Computed values

When tetragonal Pb$_2$MnO$_4$ (space group P$\bar{4}$2$_1$c, No. 114) is calculated with HSE06, the computed band-gap energy is 2.47 eV. We ran r²SCAN on hexagonal YTh$_2$B$_6$C$_3$ (space group P6/mmm, No. 191) and found that its reflectance at a wavelength of 450 nm is 39 %, its reflectance at a wavelength of 550 nm is 41 %, its reflectance at a wavelength of 633 nm is 42 % and its reflectance at a wavelength of 650 nm is 41 %. When trigonal ordered In$_{0.5}$Al$_{0.5}$WO$_4$ (space group P$\bar{3}$m1, No. 164) is calculated with r2SCAN+U, the mean atomic volume is 16.3 Å³ per atom. We ran r²SCAN on tetragonal MnPdPtIn (space group I$\bar{4}$m2, No. 119) and found that its number of electrons in occupied 5s states per In atom is 1.2, its occupied In 5s band centre relative to E$_F$ is -6.73 eV, its number of electrons in occupied 5p states per In atom is 2.4 and its occupied In 5p band centre relative to E$_F$ is -3.92 eV.